Simulation summary

| Formula | Space group | Case | Theory | Remark | Result |
|---|---|---|---|---|---|
| LaNi2GeSb | P4/nmm | (110) surface, 4.3 Å film | r2SCAN | - | work function φ 4.07 eV |
| Hf3TiIr2Al16 | I4mm | - | TM | doubtful: it includes the strain energy of another functional's geometry | formation enthalpy -0.46 eV/atom |
| K2MgZrS4 | P2/m | - | PBEsol | - | Debye temperature from elastic wave velocities 371.9 K |
| MnN | I4/mmm | point defect P_N, 1 out of 16 | rMS-RPBEl | - | DOS within ~0.4 eV of E_F 0.360 states/eV per atom; spin polarization P close to the Fermi level 0.58 %; largest atomic spin magnetic moment 3.372 Bohr magnetons |
| EuI2 | Pnma | (0 0 1) face, film 8.2 angstroms in thickness | PBEsol | - | magnetic moment per atom 2.33 μB/atom |
| ordered Pb3CdSe0.5Te3.5 | Pm | point defect V_Pb^0 (site 1 of 6), 32-atom supercell, elemental reference states | r2SCAN+rVV10 | - | energy of formation 2.00 eV |
| cobalt yellow (K3CoN6O12) | - | - | DSH | - | theoretical maximum gap around the Fermi energy 7.255 eV; theoretical gap between the highest occupied and lowest unoccupied levels 7.255 eV |
| In5SnSe6 | Cm | mid pair | HSE06 | doubtful: it includes the strain energy of another functional's geometry | E_int of the pair (< 0 for attraction) -0.240 eV |
| ScSn2Ge | Cmcm | - | r2SCAN | - | avg. distance from Sn to its 12 NNs 3.309 Å |
| CrMnRuAs | F-43m | (1 1 0) face, film 8.3 angstroms in thickness | BEEF-vdW | - | DOS within ~0.2 eV of E_F 1.018 states/eV per atom; spin polarization P close to the Fermi level 30.92 %; largest atomic spin magnetic moment 4.002 Bohr magnetons |
| BaCoGa4 | Pmma | - | LDA | - | DOS within ~0.4 eV of E_F 0.485 states/eV per atom |
| IrAg2CuAl4 | P3m1 | point defect Au_Ir, 1 out of 4 | HSE03 | - | DOS within ~0.4 eV of E_F 0.191 states/eV per atom |